DFT results

Within r2SCAN, an In atom (bonded to 5 O; 3.32 Å from the defect) at interstitial H (charge -1; as H on metal; nearest metals In at 1.9 Å, In at 2.0 Å, Zn at 3.1 Å, Zn at 3.2 Å and In at 3.3 Å) in a-InGaZnO (In:Ga:Zn = 2:1:2) (remark: not checked against measurements; a learned potential made the glass; the structure isn't a minimum in HSE06; usually not the lowest form at this charge; without the cell's charged background, about 0.2 eV higher per unit of positive charge; with the core hole its sign may differ) is found to have an In 1s binding energy shift without final-state effects, relative to the In average in the defect-free film of 0.06 eV and a ΔE$_{B}$(In 1s, initial state) with respect to the same site in the defect-free cell of 0.06 eV.
Within r2SCAN, an In atom (bonded to 5 O; 3.81 Å from the defect) at an O vacancy holding one H (charge +1; as H on metal; the missing O was bonded to 2 Ga and 1 Zn; nearest metals Ga at 1.7 Å, Zn at 1.8 Å, Ga at 2.8 Å, Zn at 3.4 Å and Ga at 3.7 Å) in reduced-density amorphous InGaZnO$_{4}$ (ρ = 5.24 g cm⁻³) (remark: not checked against measurements; a learned potential made the glass; the structure isn't a minimum in HSE06; includes a lasting rearrangement of the glass; without the cell's charged background, about 0.2 eV higher per unit of positive charge; with the core hole its sign may differ) is found to have an In 1s binding energy shift without final-state effects, relative to the In average in the defect-free film of 0.46 eV and a ΔE$_{B}$(In 1s, initial state) with respect to the same site in the defect-free cell of 0.26 eV.
Within r2SCAN, an In atom (bonded to 5 O; 2.50 Å from the defect) at interstitial H (charge +1; as a hydroxyl; nearest metals In at 2.5 Å, In at 2.7 Å, In at 2.7 Å, Ga at 2.8 Å and Ga at 2.9 Å) in amorphous In-Ga oxide (In:Ga = 3:1) (remark: not checked against measurements; a learned potential made the glass; includes a lasting rearrangement of the glass; without the cell's charged background, about 0.2 eV higher per unit of positive charge; with the core hole its sign may differ) is found to have an In 1s binding energy shift without final-state effects, relative to the In average in the defect-free film of 0.21 eV and a ΔE$_{B}$(In 1s, initial state) with respect to the same site in the defect-free cell of 0.22 eV.
Within r2SCAN, an In atom (bonded to 6 O; 3.39 Å from the defect) at interstitial H (charge -1; as a hydroxyl; nearest metals In at 2.7 Å, In at 2.8 Å, In at 2.9 Å, Ga at 2.9 Å and Ga at 2.9 Å) in a-InGaZnO (In:Ga:Zn = 2:1:1) (remark: not checked against measurements; a learned potential made the glass; metals trap two of the electrons, and in HSE06 such forms are almost never as stable as charge +1; includes a lasting rearrangement of the glass; without the cell's charged background, about 0.2 eV higher per unit of positive charge; with the core hole its sign may differ) is found to have an In 1s binding energy shift without final-state effects, relative to the In average in the defect-free film of -0.44 eV and a ΔE$_{B}$(In 1s, initial state) with respect to the same site in the defect-free cell of -0.07 eV.
Within r2SCAN, an In atom (bonded to 5 O; 2.88 Å from the defect) at interstitial H (charge -1; as a hydroxyl; nearest metals In at 2.6 Å, In at 2.6 Å, In at 2.8 Å, In at 2.9 Å and In at 3.0 Å) in amorphous In2O3 (remark: not checked against measurements; a learned potential made the glass; it may ionize in a larger cell; metals trap two of the electrons, and in HSE06 such forms are almost never as stable as charge +1; includes a lasting rearrangement of the glass; without the cell's charged background, about 0.2 eV higher per unit of positive charge; with the core hole its sign may differ) is found to have an In 1s binding energy shift without final-state effects, relative to the In average in the defect-free film of 0.45 eV and a ΔE$_{B}$(In 1s, initial state) with respect to the same site in the defect-free cell of 0.06 eV.
An In atom (neighbours O at 2.11, 2.12, 2.14, 2.17 and 2.18 Å; nearest metal Zn at 3.13 Å; 3.02 Å from the defect) at interstitial H (charge +1; as a hydroxyl; nearest metals In at 2.5 Å, In at 2.7 Å, In at 2.7 Å, In at 2.7 Å and Zn at 2.7 Å) in a-InGaZnO (In:Ga:Zn = 2:2:1) was studied in r2SCAN (remark: not checked against measurements; a learned potential made the glass; includes a lasting rearrangement of the glass; without the cell's charged background, about 0.2 eV higher per unit of positive charge; with the core hole its sign may differ), where its In 1s binding energy shift without final-state effects, relative to the In average in the defect-free film equals 0.16 eV and its ΔE$_{B}$(In 1s, initial state) with respect to the same site in the defect-free cell equals 0.41 eV.
An In atom (with a share of the trapped electrons; neighbours O at 2.20, 2.20, 2.25 and 2.31 Å; nearest metal In at 2.99 Å; 1.68 Å from the defect) at an O vacancy (charge 0; the missing O was bonded to 3 In; nearest metals In at 1.7 Å, In at 2.1 Å, In at 2.1 Å, In at 3.1 Å and In at 3.6 Å) in a-InGaZnO (In:Ga:Zn = 10:1:1) was studied in r2SCAN (remark: not checked against measurements; a learned potential made the glass; with the core hole its sign may differ), where its In 1s binding energy shift without final-state effects, relative to the In average in the defect-free film equals 0.58 eV and its ΔE$_{B}$(In 1s, initial state) with respect to the same site in the defect-free cell equals 0.46 eV.